Calculated properties

* KBa2LaS4 (P2/m): r2SCAN+rVV10 energy offset between the first and second valence bands 0.01 eV
* PrAu2In4 (Pnma): r2SCAN spectral extent of optical hyperbolicity 0.00 eV, average interband ε₂ between 800 and 2500 nm 44
* GaGeN2V4 (P-6m2, hexagonal): r2SCAN Fermi-level density of states 0.51 per eV per atom
* LaMg6Sn2 (P4/mmm, tetragonal): r2SCAN incompressibility 48 GPa